Compound	Space group	Method	Result
rhombohedral MnBi$_{3}$Ag$_{3}$Se$_{8}$	R-3m	r²SCAN+rVV10	principal component of the electric field gradient at the manganese site -0.38 ×10²¹ V/m²; asymmetry parameter of the electric field gradient at Mn 0.00; Mn NQCC (absolute value) 3.04 MHz; highest-frequency Mn NQR line 0.911 MHz
monoclinic Cu$_{3}$Ni	P2/m	r²SCAN	closest Cu–Cu contact distance 2.42 angstrom; distance between the nearest nickel and copper atoms 2.44 angstrom
Rb2Ag2F5	P4/mmm	HSE06	maximum absolute local magnetic moment on Ag (atomic-sphere integration) 0.32 μ_B
tetragonal Al$_{3}$PtNi$_{2}$	P4/mmm	r²SCAN	worst-axis ρ$_{0λ}$ 10.5 ×10⁻¹⁶ Ω m²
hexagonal Pb$_{3}$CuHf$_{5}$	P6$_{3}$/mcm	r²SCAN	Fermi-level density of states 0.68 per eV per atom
tetragonal CoY$_{5}$Se$_{4}$	I4/m	r²SCAN	mean net atomic charge of Y from Bader analysis 1.67 e; mean net atomic charge of Co from Bader analysis -2.40 e; mean net atomic charge of Se from Bader analysis -1.49 e
rhombohedral CrCdF$_{6}$	R-3	r²SCAN+U	band gap pressure coefficient -31.9 meV/GPa; computed dE_g/d ln V 0.70 eV; computed rate of change of the minimum vertical gap with the natural logarithm of volume 0.81 eV; volume dependence of the magnetic moment, ∂ln m/∂ln V 0.01; bulk modulus 21.8 GPa
orthorhombic In$_{2}$Pd$_{3}$Hf	Cmmm	r²SCAN	principal component of the electric field gradient at the hafnium site 4.37 ×10²¹ V/m²; asymmetry parameter of the electric field gradient at Hf 0.75; Hf NQCC (absolute value) 356 MHz; highest-frequency Hf NQR line 71.6 MHz
orthorhombic AuAgSe	Cmcm	r²SCAN	distance between the nearest gold and selenium atoms 2.45 angstrom; distance between the nearest silver and selenium atoms 2.70 angstrom
Y3MnAu5	R-3	r²SCAN	modulus of elasticity in shear 28.6 GPa; Young's modulus E 78.3 GPa; lateral contraction ratio ν 0.37; theoretical density 11.4 g/cm³; bulk modulus 99.4 GPa; elastic anisotropy (universal index) 0.09
VRh	Cmmm	r²SCAN	CIE L* 82; a* value 2; CIELAB b* -1; C* 2
tetragonal PtRhFe$_{6}$	P4/mmm	r²SCAN	CIE L* 80; a* value 2; CIELAB b* 5; C* 5